{"formula": "Pt2CuGa", "sg": "#139", "xc": "DFT-r2SCAN", "net magnetic moment μ [μB per atom]": 0.0}